First-principles data

SCAN run on ordered PbZr0.5Ti0.5O3 (space group Pmm2, #25) finished: E_f = -2.65 eV atom⁻¹
SevenNet-l3i5 (machine-learned potential) run on Hf3N4 (space group I-43d) finished: E_f = -1.53 eV atom⁻¹
PBEsol run on α-potassium hydrogen difluoride (space group I4/mcm, #140), +0.75% uniaxial strain along [110] finished: low-frequency dielectric constant = 6.1
SevenNet-l3i5 (machine-learned potential) run on HfSi5Ge6 (space group Cm) finished: bulk modulus K = 66 GPa
WC run on OsHf (space group Pm-3m, #221) finished: average DOS within approximately ±0.2 eV of the Fermi level = 0.143 states/eV per atom, orientationally averaged unscreened plasma frequency = 4.290 eV, bulk resistivity × MFP, directional mean = 24.09 10⁻¹⁶ Ω m²
PET-OMAD-S+D3(BJ) (machine-learned potential) run on silica (space group P41212, #92), at 5 GPa finished: enthalpy relative to the P6222 phase = -47.30 meV/atom
PBE run on SnNi3PbS2 (space group R-3m, #166), +2.4% biaxial strain in the (0001) plane finished: V/N = 17.9 Å³ per atom
PBE run on mercury thiogallate (space group I-4, #82), on the lattice of HgGa2Se4 finished: mean nearest-neighbour distance = 2.404 angstrom, mean bond length between the S site and its 3 nearest neighbours = 2.465 angstrom